{"formula": "wurtzite-type ZnO with lithium substituted on 25% and aluminum on 25% of the cation sites", "case": "stress-free, one quasi-random Zn24Li12Al12O48 cell", "xc": "HSE06 on r2SCAN+rVV10 geometries", "remark": "this method missed its lab check", "calculated band-gap energy (counting any defect levels) [eV]": 2.78}
{"formula": "wurtzite-type AlN with magnesium substituted on 8.33% and vanadium on 4.17% of the cation sites", "case": "stress-free, one quasi-random Al42Mg4V2N48 cell, uniform polarization reversal through the layered hexagonal structure", "xc": "HSE06 on r2SCAN+rVV10 geometries", "calculated band-gap energy (at the transition state) [eV]": 1.53}